DFT results

According to r²SCAN+rVV10, Ruddlesden-Popper Ba4Zr3O10 (stress-free) (remark: not checked against measurements) has an energy relative to 3 perovskite BaZrO3 + 1 rock-salt BaO of -178.7 meV per formula unit.